DFT results

r²SCAN+U run on tetragonal Sr2CuRuO6 in I4/m finished: Vzz at the Sr nucleus = -3.57 ×10²¹ V/m², electric field gradient asymmetry η at the strontium nucleus = 0.00, size of the Sr NMR quadrupolar coupling CQ = 26.3 MHz, max. NQR freq. (Sr) = 4.39 MHz, Vzz at the Cu nucleus = -17.7 ×10²¹ V/m², electric field gradient asymmetry η at the copper nucleus = 0.00
r²SCAN+rVV10 run on trigonal CaMn8S16 in P-3m1 finished: Vzz at the Ca nucleus = -2.49 ×10²¹ V/m², electric field gradient asymmetry η at the calcium nucleus = 0.00, size of the Ca NMR quadrupolar coupling CQ = 2.45 MHz, max. NQR freq. (Ca) = 0.525 MHz
r2SCAN run on tetragonal YNbSn in P4/nmm finished: Vzz at the Y nucleus = -3.33 ×10²¹ V/m², electric field gradient asymmetry η at the yttrium nucleus = 0.00, Vzz at the Nb nucleus = 2.24 ×10²¹ V/m², electric field gradient asymmetry η at the niobium nucleus = 0.00, size of the Nb NMR quadrupolar coupling CQ = 17.3 MHz, max. NQR freq. (Nb) = 2.89 MHz
r²SCAN+rVV10 run on Cu2HgI2Cl2 in P2 finished: Vzz at the I nucleus = 51.2 ×10²¹ V/m², electric field gradient asymmetry η at the iodine nucleus = 0.63, size of the I NMR quadrupolar coupling CQ = 852 MHz, max. NQR freq. (I) = 240 MHz, Vzz at the Cl nucleus = -8.18 ×10²¹ V/m², electric field gradient asymmetry η at the chlorine nucleus = 0.32
r2SCAN run on ScHf3Ir12 in P4/mmm finished: Vzz at the Sc nucleus = 0.23 ×10²¹ V/m², electric field gradient asymmetry η at the scandium nucleus = 0.00, size of the Sc NMR quadrupolar coupling CQ = 1.24 MHz, max. NQR freq. (Sc) = 0.265 MHz
r²SCAN+rVV10 run on monoclinic K3Tl2GaBr6 in C2/m finished: Vzz at the Tl nucleus = 0.59 ×10²¹ V/m², electric field gradient asymmetry η at the thallium nucleus = 0.65, Vzz at the Ga nucleus = 0.157 ×10²¹ V/m², electric field gradient asymmetry η at the gallium nucleus = 0.27, size of the Ga NMR quadrupolar coupling CQ = 0.651 MHz, max. NQR freq. (Ga) = 0.329 MHz
r2SCAN run on CuAlTiS4 in Imma finished: Vzz at the Cu nucleus = -1.54 ×10²¹ V/m², electric field gradient asymmetry η at the copper nucleus = 0.74, size of the Cu NMR quadrupolar coupling CQ = 8.19 MHz, max. NQR freq. (Cu) = 4.45 MHz, Vzz at the Al nucleus = 1.30 ×10²¹ V/m², electric field gradient asymmetry η at the aluminum nucleus = 0.33
r2SCAN run on tetragonal LaNiRhSnP in P4/nmm finished: Vzz at the P nucleus = -0.08 ×10²¹ V/m², electric field gradient asymmetry η at the phosphorus nucleus = 0.00